Simulation summary

DFT (r2SCAN) run on Li4PdNp3S8 (C2/m) finished: formation energy per atom = -1.60 eV/atom
r2SCAN+U run on Ca3Ni2Si4O14 (C2/c) finished: formation energy per atom = -2.79 eV/atom
DFT (r2SCAN) run on MgHfPtCu (F-43m) finished: formation energy per atom = -0.64 eV/atom
DFT (r2SCAN) run on YMn2Al2C (P4/mmm) finished: formation energy per atom = -0.29 eV/atom
r2SCAN+U run on BaPuF6 (R-3m) finished: formation energy per atom = -3.94 eV/atom
DFT (r2SCAN) run on Y2Cu2Zn (P4/mbm) finished: formation energy per atom = -0.26 eV/atom
DFT (r2SCAN) run on Nb3Cr2Mn7 (R-3m) finished: formation energy per atom = 0.14 eV/atom
DFT (r2SCAN) run on HfZrAs2 (P-6m2) finished: formation energy per atom = -1.24 eV/atom
DFT (r2SCAN) run on Mg2Au6Sn (C2/m) finished: formation energy per atom = -0.31 eV/atom
DFT (r2SCAN) run on Y(ClO4)3 (P6_3/m) finished: formation energy per atom = -0.57 eV/atom
DFT (r2SCAN) run on CaP3 (C2/m) finished: formation energy per atom = -0.75 eV/atom
r2SCAN+U+rVV10 run on NH4V3O7 (P-1) finished: formation energy per atom = -1.76 eV/atom
DFT (r2SCAN) run on CaCO3 (Pnma) finished: formation energy per atom = -2.42 eV/atom [experiment: formation enthalpy = -1207.1 kJ/mol (aragonite)]
DFT (r2SCAN) run on KVO2(SO4)·H2O (P212121) finished: formation energy per atom = -1.82 eV/atom
DFT (r2SCAN) run on YbNiCu4 (F-43m) finished: formation energy per atom = -0.07 eV/atom
DFT (r2SCAN) run on MnPd8Al2 (Immm) finished: formation energy per atom = -0.56 eV/atom